DFT results

The reaction MoCl5 → MoCl4* + Cl* at a full inhibitor layer of imidazole (bound by imidazole → C3H3N2* + ½ H2; 6.1 per nm²), less one molecule per cell, on W(110) (clean surface) (1.48 nm² cell, gas at 10 Pa) was studied in transition-state theory on r2SCAN+rVV10 (remark: not checked against measurements; each molecule is taken to wait as the bound ion; the adsorbed precursor is ionized, so this holds only at about one per cell; the inhibitors move aside, over an unknown barrier; with estimated vibrations), where its log10 of the forward rate per site in s⁻¹, ignoring the reverse reaction (400 °C) equals 4.1.